Mn7Ge3 (I4/mmm); r2SCAN meta-GGA; largest local moment: 3.75 μ_B; μ_0M_s: 0.00 T; modulus of the electron spin polarization P(EF): 0.0 %; ferromagnetic stabilization energy relative to the lowest competing magnetic order: -114 meV per magnetic atom